Crystal, Symmetry, Case, Functional, Remark, Formation energy [eV per atom]
YI3, R-3, "sheet, 1 layer", MACE-MPA-0+D3(BJ) (machine-learned potential), -, -1.71
W3Mo2Si10, "I4/mmm, tetragonal", -, PET-MAD-S 1.6 (machine-learned potential), -, -0.38
Ti5CrSi2, P-4m2, -, DFT-PBEsol, -, -0.45
Ag3Br4Cl, Cm, -, TM, doubtful: it includes the strain energy of another functional's geometry, -0.40
Ga3B4P7, "I-4m2, tetragonal", -, MS0, doubtful: it includes the strain energy of another functional's geometry, -0.28
Sr2MgS3, "P-3m1, trigonal", -, DFT-PBEsol, -, -1.92
HfTi3In2Al2, "I4mm, tetragonal", -, DFT-PBEsol, -, -0.32
BaPtAuAsSb, "P4/nmm, tetragonal", -, DFT-PBEsol, -, -0.74
Ti3Ni4Si4, Immm, -, DFT (r2SCAN), -, -0.80
Pd3Se, "Cmcm, orthorhombic", -, DFT-PBEsol, -, -0.18
BaCu2Te2, "Pnma, orthorhombic", -, DFT-PBEsol, -, -0.71
Mg2Pd3Sn3, "P6_3/mcm, hexagonal", -, DFT (r2SCAN), -, -0.46